DFT results

Compound & Space group & System & experimental value & Functional & Remark & Result \\
\hline
La$_{2}$PtSiO$_{6}$ & R-3 & - & - & PW91 & - & density of states N(E) averaged over approximately E$_{F}$ ± 0.2 eV 0.770 states/eV per atom \\
colquiriite LiCAF & - & - & optical gap 10.7 eV (optical absorption edge) & PBE+D3 & - & theoretical minimum direct band gap 7.671 eV \\
Mn2RuCoGe2 & P-6m2 & - & - & PET-OMat-S (machine-learned potential) & - & compression modulus 142 GPa \\
MoVN$_{2}$ & Pmm2 & - & - & DFT (LDA) & - & density of states N(E) averaged over approximately E$_{F}$ ± 0.2 eV 0.474 states/eV per atom; Fermi velocity averaged over the Fermi surface 3.775 10⁵ m/s \\
TaO2Cl & P42/mmc & at 4.5 GPa & - & DFT (PBE) & - & V/N 18.7 Å³ per atom \\
InAg$_{3}$O$_{2}$ & Cmce & -1% biaxial strain in the (100) plane & - & PET-OMat-S (machine-learned potential) & doubtful: it relaxed to a cell whose proportions differ from the given one's by over 8% & E$_{strained}$ − E$_{unstrained}$ 0.431 meV atom⁻¹; mean in-plane stress σ$_{∥}$ (positive = tensile) -0.283 GPa \\
PbFe2SnO6 & R3 & - & - & PET-OMat-S (machine-learned potential) & - & V/N 12.6 Å³ per atom \\
PZT 50/50 & Pmm2 & at 5 GPa & - & PET-OMat-S (machine-learned potential) & - & V/N 13.6 Å³ per atom \\